GaAlN2 in R3m, -1% biaxial strain in the (0001) plane
functional: PET-OMat-S (machine-learned potential)
E_strain: 3.163 meV/atom
average of the two in-plane principal stresses (tension taken as positive): -4.594 GPa

calcium oxide (CaO2) in C2/c, (001) biaxial strain, ε = -3%
functional: PBEsol
E_strain: 15.14 meV/atom
average of the two in-plane principal stresses (tension taken as positive): -6.545 GPa

c-Zr3N4 in I-43d, +1% biaxial strain in the (001) plane
functional: r2SCAN
E_strain: 2.608 meV/atom
average of the two in-plane principal stresses (tension taken as positive): 3.621 GPa

ThCs2Br5I in I4mm, +1.6% [100] uniaxial strain, lateral dimensions fixed
functional: r2SCAN
E_strain: 0.530 meV/atom
σ (uniaxial, tension positive): 0.242 GPa

C15 Cr2Nb, +2.4% [110] uniaxial strain, lateral dimensions fixed
functional: PET-OMat-S (machine-learned potential)
E_strain: 7.011 meV/atom
σ (uniaxial, tension positive): 6.658 GPa

Na2YBiTe4 in P2/m, -2% biaxial strain in the (100) plane
functional: PBEsol
E_strain: 4.034 meV/atom
average of the two in-plane principal stresses (tension taken as positive): -1.056 GPa

Cd2Sc3InO8 in R-3m, -1.2% biaxial strain in the (0001) plane
functional: r2SCAN+D3(BJ)
E_strain: 3.247 meV/atom
average of the two in-plane principal stresses (tension taken as positive): -3.335 GPa

Ge4SSeTe2 in R3m, -0.5% biaxial strain in the (0001) plane
functional: r2SCAN
E_strain: 0.366 meV/atom
average of the two in-plane principal stresses (tension taken as positive): -0.463 GPa